Calculated properties

amorphous SiO2 on amorphous InGaZnO4, added Cl atom (bonded to 1 Zn at 2.38 Å, 1 Ga at 2.39 Å and 1 In at 2.49 Å; 3.3 Å into the amorphous InGaZnO4 from the interface) at an O vacancy with added Cl (charge +1; 3.3 Å into the amorphous InGaZnO4 from the interface) in a stack by HSE06 (remark: one small model of the interface; includes a wider rearrangement of the stack) -> ground-state Cl partial charge from intrinsic atomic orbitals -0.26 e